Computed values

scission of surface-bound CH3OH into surface-bound CH3 and OH on Mo(321) predosed with F to 10.8 atoms/nm², supercell area of 1.11 nm² / r2SCAN+rVV10//rev-vdW-DF2 (remark: not checked against measurements) / reaction energy for separately adsorbed reactants and products -1.15 eV
the aqueous cleavage of the Si-C bond of Si(OH)2F-CH2SiH3 (a cluster model of SiC or SiCO) by water (helped by ethylenediamine), 3 further explicit waters, etchant at 1 mol/L, associative path / LC-ωPBE-D3(BJ)/SMD//B3LYP-D4 (remark: this method missed its lab check) / complexation free energy at 25 °C (reactant complex minus separated reactants) -2.5 kJ/mol / first transition-state Gibbs energy referenced to infinitely separated reactants (silicon–oxygen bond formation and 2 hydrogen transfers, 25 °C) 34.2 kJ/mol / Gibbs free energy of the intermediate (adduct) relative to the separated reactants at 25 °C 27.2 kJ/mol / Gibbs free energy change from the separate reactants to transition state 2 (Si–C bond rupture with 2 H transfers) at 25 °C 122.7 kJ/mol / ΔG(separated reactants → product complex) at 25 °C -82.7 kJ/mol
ZrN (Fm-3m), randomly placed B atoms on N sites, N-site fraction 6%, overall site fraction 2.9/100 / GGA-PBEsol / N(EF) 0.34 states/(eV atom)
layered hexagonal AlN co-doped with 8.33 cat% Ca and 8.33 cat% Ti, held flat, epitaxially strained to the (0001) plane of the wurtzite phase at +3% biaxial strain, single Al40Ca4Ti4N48 SQS / DFT-LDA (remark: not checked against measurements) / total energy difference with respect to the wurtzite-phase film 130.6 meV per formula unit
α-cristobalite SiO2(101) slab bearing 4.9 single silanols (≡Si-OH) per square nanometer of surface, band of the bend of OH bonded to In (mixed with the torsion of OH bonded to Si; Si-O stretch of OH bonded to In and Si; 2 modes per cell) at the reacting site before the step In-O-H* + HfCl4 → In-O-HfCl3* + HCl (earlier: InMe3 binds at O-H and loses Me as CH4, then H2O replaces the grafted group's Me with OH, releasing CH4 (twice)), 1.6 nm² surface cell / rev-vdW-DF2 (remark: not checked against measurements) / IIR per cell (E ⊥ surface) 14 km/mol
diamond cubic Si (Fd-3m), Ga-Cr pair (Ga_Si–Cr_i), q = 0, S = 5/2, approximately C_3v symmetry / DD-PBE0 on HSE06 geometries / integrated spin density summed over all Cr sites 3.69 electrons / integrated spin density summed over all Ga sites 0.07 electrons / integrated spin density summed over all Si sites 1.24 electrons
perovskite BaZrO3 with 1 Zr for Ba and 1 Ba vacancy in 8 formula units, lowest arrangement found, stress-free, space group Pmm2, pseudocubic axes a ≤ b ≤ c / r2SCAN+rVV10 (remark: this method missed its lab check; the cell is polar, so this may be a frozen ferroelectric's response) / soft-mode wavenumber along a 236 cm⁻¹ / ω_soft (E ∥ b) 223 cm⁻¹ / frequency of the c-polarised soft phonon 69 cm⁻¹ / proportion of the ionic dielectric response along a arising from the soft phonon 0.19 / fraction of the b-axis ionic permittivity due to the soft mode 0.24 / proportion of the ionic dielectric response along c arising from the soft phonon 0.17
a 4-atom Mg cluster on θ-TaN(0001), with a full layer of NH in the places of the next N, lowest form found, unreacted with the surface / r2SCAN+rVV10 (remark: this method missed its lab check; rests on an intact structure that is metastable against reacting with the surface; the program warned about an electronic state; the slab's magnetism may be an artefact; an idealized termination) / per-atom dissociation energy of the supported cluster into isolated adatoms -0.31 eV / energy cost of splitting off one atom as an isolated adatom -0.78 eV / E_f/atom, referenced to the bulk metal 0.13 eV / Eb = (E_slab + n E_atom − E_cluster/slab)/n 1.69 eV / ΔE of fission into supported clusters of size 2 and 2 -1.06 eV
clean platinum (111) surface, ordered monolayer of the alcohol C8H18O (R-OH → RO* + ½ H2, R = octyl), surface density 4.28 molecules per nm², 2 in each cell / rev-vdW-DF2 (remark: this kind of calculation missed its lab check) / SAM thickness (uncoated surface's top atom to molecules' top atom, H atoms excluded) 9.5 angstrom
atomic B on the Ni/Si-terminated NiSi(010) surface, axes b < a < c, 1.7 B atoms/nm², most stable site / BEEF-vdW on rescaled rev-vdW-DF2 geometries (remark: the same calculation in rev-vdW-DF2 missed its lab check on pure metals) / ΔE_B = E(B*) + (3/2) E(H2, gas) − E(*) − E(BH3, gas) -0.28 eV
reaction SiH3N(CH3)2* → N(CH3)2* + SiH3* on Si-terminated MnP-type RhSi(011) (axes b < a < c) precovered with 20.2 Rh per nm², supercell area of 1.58 nm² / optB88-vdW//rev-vdW-DF2 (remark: the same calculation in rev-vdW-DF2 missed its lab check on clean surfaces' barriers; the path may rise further; only an estimate, as no saddle converged; a reactant or product has no intact minimum; further bonds break past the saddle) / ETS relative to the gas-phase reactant -0.59 eV
wurtzite AlN (P63mc), Sc-Y pair (Sc_Al–Y_Al), charge -1, spin 1/2, about C1 symmetry, nucleus: N with 4 Al at 1.87 to 1.93 Å, 3.62 Å from the atom with the most spin / PBEsol on HSE06 geometries (remark: the sign means little, as η is near 1) / ¹⁴N quadrupole coupling constant e²qQ/h 0.14 MHz
HfO2:Ce (Pca2₁, Ce on 12.5% of cation sites), Hf28Ce4O64 SQS (one configuration), (001) film strained biaxially by +2%, collective polarization reversal, anions crossing the cation planes, Pbcm-mediated / r2SCAN+rVV10 (remark: not checked against measurements) / energy barrier for polarization reversal 166.5 meV per formula unit / relative energy of the reversed state (initial state = 0, dopants not redistributed) -0.3 meV per formula unit / half of the polarisation reversal 2P_s along the c-axis 73.5 μC/cm²
Re + Ir system (two neutral atoms in free space), energies in the center-of-mass system, collision at zero impact parameter, lowest state found / scalar-relativistic ωB97M-V (remark: not checked against measurements; lacks spin-orbit coupling, which matters here) / r_min at 1 eV 1.814 angstrom / r_min at 3 eV 1.741 angstrom / r_min at 10 eV 1.608 angstrom / r_min at 30 eV 1.436 angstrom / r_min at 100 eV 1.213 angstrom
amorphous mixed oxide of indium, gallium and zinc in the atomic proportions 2:3:1, O atom (bonded to 2 In, 1 Ga and 1 Zn; 3.61 Å from the defect) at interstitial H (charge -1; as a hydroxyl; nearest metals Zn at 2.4 Å, Ga at 2.6 Å, In at 2.7 Å, In at 2.8 Å and Ga at 3.0 Å) / LAK on r2SCAN geometries (remark: such values missed their lab check; a learned potential made the glass; it may ionize in a larger cell; metals trap two of the electrons, and in HSE06 such forms are almost never as stable as charge +1) / ¹⁷O quadrupolar coupling constant C_Q 2.18 MHz
reaction HCOOH* → HCO* + OH* on Ru(0001) precovered with 2.9 tmm per nm², 1.02 nm² cell, tmm: trimethylenemethane / r2SCAN+rVV10//rev-vdW-DF2 (remark: the same calculation in rev-vdW-DF2 missed its lab check on clean surfaces' barriers; any barrier to entering the layer is left out) / ETS relative to the gas-phase reactant -0.63 eV
amorphous InGaZnO4, O atom (bonded to 2 In, 1 Ga and 1 Zn; 3.24 Å from the defect) at an O vacancy holding one H (charge -1; as H on metal; the missing O was bonded to 1 In and 2 Ga; nearest metals Ga at 1.7 Å, Ga at 1.8 Å, In at 2.4 Å, Zn at 2.8 Å and Zn at 3.2 Å) / HSE06 on r2SCAN geometries (remark: such values missed their lab check; a learned potential made the glass; metals trap two of the electrons, and in HSE06 such forms are almost never as stable as charge +1) / ¹⁷O quadrupolar coupling constant C_Q -1.77 MHz
amorphous In-Ga oxide (In:Ga = 1:1), O atom (bonded to 1 In and 2 Ga; 2.58 Å from the defect) at interstitial H (charge -1; as H on metal; nearest metals In at 1.8 Å, In at 2.1 Å, Ga at 2.7 Å, In at 3.2 Å and Ga at 3.4 Å) / LAK on r2SCAN geometries (remark: such values missed their lab check; a learned potential made the glass; usually not the lowest form at this charge; includes a lasting rearrangement of the glass) / ¹⁷O quadrupolar coupling constant C_Q 3.27 MHz
θ-Al2O3 (C2/m), Hf-Mg pair (Hf_Al–Mg_Al), charge +1, spin 1/2, on the Al site with 6 O at a mean 1.93 Å and the Al site with 6 O at a mean 1.93 Å, about C1 symmetry, nucleus: Mg with 6 O at 1.97 to 2.09 Å, part of the defect, 2.08 Å from the atom with the most spin / r2SCAN on HSE06 geometries (remark: HSE06, which gave the structure, may spread the hole too far) / ²⁵Mg quadrupolar coupling constant CQ 5.86 MHz / Voronoi atomic spin population ρ -0.004 electrons
gas-phase dissociative electron attachment e⁻ + SnH3(hmds) → SnH2(hmds) + H⁻, hmds: bis(trimethylsilyl)amido / PBE0-D3(BJ)//ωB97X-D3(BJ) (remark: not checked against measurements) / thermodynamic threshold (T = 0 K) 2.42 eV
IrSi (Pnma), substitutional Na on the Si site (Na_Si) / r2SCAN meta-GGA / net Bader charge of sodium 0.75 e / local magnetic moment on Na 0 μ_B / relaxation volume ΔV_rel 6.1 Å3 / minimum Na-Ir distance 2.64 angstrom / minimum Na-Si distance 2.79 angstrom
amorphous In-Ga-Zn oxide (In:Ga:Zn = 4:1:1), O atom (bonded to 3 In and 1 Zn at 2.11 to 2.18 Å), defect-free, quenched sample 7 / r2SCAN with semicore states (remark: such values missed their lab check; a learned potential made the glass) / ¹⁷O quadrupolar coupling constant C_Q -1.60 MHz
SiH4 adsorbed on Co-precovered (5.4 nm⁻²) Si-terminated CoSi2(111), supercell area of 1.12 nm² / rev-vdW-DF2 (remark: this method missed its lab check on clean surfaces; an adsorbed state may be short-lived; it may split as it lands; it binds differently on the clean surface) / adsorption energy difference from the bare surface (positive if weaker) -1.50 eV
PH2* → PH* + H* on the Mo/Si-terminated (110) surface of tetragonal MoSi2 / harmonic transition-state theory on r2SCAN+rVV10//rev-vdW-DF2 (remark: the same calculation in rev-vdW-DF2 missed its lab check on barriers; the saddle is mainly another motion than the bond's breaking) / 200 °C forward rate constant, log10(k/s⁻¹) 7.2 / 300 °C forward rate constant, log10(k/s⁻¹) 8.3 / 400 °C forward rate constant, log10(k/s⁻¹) 9.1 / lg(k_rev/s⁻¹) at 300 °C, site-normalised, unit coverages 3.6
periclase (MgO), N-H pair (N_O–H_i), charge -1, spin 1/2, about Cs symmetry, nucleus: Mg with 1 H at 1.88 Å and 6 O at 2.08 to 2.19 Å, 1.88 Å from the atom with the most spin, mean of 2 alike / PBEsol on HSE06 geometries (remark: this charge is never the stable one; the isotropic part lacks core polarization) / A_iso(²⁵Mg) 0.76 MHz / b(²⁵Mg) = (A∥ − a)/2 -0.62 MHz
SnF4 bulk phase (I4/mmm), etch reaction SnF4(s) + 2 HCOOH(g) → SnF2(HCOO)2(g) + 2 HF(g) / RPBE//r2SCAN+rVV10 (remark: only r2SCAN+rVV10 has a lab check's verdict) / overall ΔE per removed atom 0.19 eV
CO on a-Si3N4 with 4.3 F and 4.3 NH per nm², coverage 0.86 per nm², reacted: its C on 1 N and 1 Si, inserted into a surface bond, and in the surface 1 Si-N bond opened / RPBE-D3//r2SCAN+rVV10 (remark: not checked against measurements; one small patch, and a learned potential made the glass; the surface is metastable, as it has a lower form; other products may be lower) / reactive adsorption energy from the gas (negative if exothermic) -0.39 eV
amorphous Ga-Zn mixed oxide with a molar Ga-to-Zn ratio of 1:5, O atom (bonded to 1 Ga and 3 Zn; 3.88 Å from the defect) at interstitial H (charge -1; as a hydroxyl; nearest metals Zn at 2.3 Å, Zn at 2.4 Å, Zn at 2.5 Å, Ga at 2.5 Å and Zn at 2.7 Å) / r2SCAN meta-GGA (remark: such values missed their lab check; a learned potential made the glass; metals trap two of the electrons, and in HSE06 such forms are almost never as stable as charge +1; includes a lasting rearrangement of the glass) / ¹⁷O quadrupolar coupling constant C_Q -1.55 MHz / asymmetry parameter η of the electric field gradient tensor 0.69
interstitial hydrogen near the 4H-SiC(11-20)/SiO2 interface, d = 1.8 Å from interface 1 into a-SiO2, bonding: 1 O (q = +1), 1 O (q = -1) / HSE06 hybrid DFT (remark: one site in one model; its rebonding leaves an atom further out short of a bond; the defect moves or rebonds away from this site; the H stays a proton, with its electrons on the stack's own atoms; its depth differs with its charge; this method missed its lab check) / U_eff = E(q+1) + E(q−1) − 2E(q) at q = 0 -0.76 eV
baddeleyite-type HfO2, C-Y pair (C_O–Y_Hf), charge 0, spin 1/2, on the O site with 3 Hf at a mean 2.08 Å, about C1 symmetry, nucleus: O with 3 Hf at 2.04 to 2.13 Å, 2.71 Å from the atom with the most spin / DD-PBE0 on HSE06 geometries / isotropic hyperfine parameter a for ¹⁷O -9.29 MHz / electron–nuclear dipolar coupling constant T for ¹⁷O (A∥ = A_iso + 2T) -4.33 MHz / Voronoi atomic spin population ρ 0.033 electrons
thermal atomic layer deposition of copper on the Cu(111) surface using [Cu(iPr-amd)]2 followed by O2, doses: 10 Pa for 2 s then 100 Pa for 10 s, with 5 s purges, iPr-amd: N,N'-diisopropylacetamidinate / a mean-field microkinetic model on RPBE//rev-vdW-DF2 (worse than guessing on published processes) (remark: this model missed its lab check; the growth of metal is probably false, as such processes give oxides; the precursor already loosens a ligand as it lands; the model has no sink for the precursor's carbon, so any that stays limits growth; saturation is unsure, as dense layers rebuild the surface; no growth of Cu, with solid C favoured; that may be false, as this functional puts deposition too far uphill) / net number of Cu atoms deposited per unit area per cycle at 400 °C 0.00 atoms/nm²
CO dissociation (CO* → C* + O*) on Rh(211) with atomic carbon preadsorbed at 5.6 nm⁻², supercell area of 1.07 nm² / harmonic transition-state theory on RPBE//rev-vdW-DF2 (remark: the surface itself rearranges; the layer has a lower arrangement that the search missed; the layer rearranges into a lower form than its reference) / 200 °C forward rate constant, log10(k/s⁻¹) -19.8 / 300 °C forward rate constant, log10(k/s⁻¹) -14.3 / 400 °C forward rate constant, log10(k/s⁻¹) -10.4 / lg(k_rev/s⁻¹) at 300 °C, site-normalised, unit coverages 1.4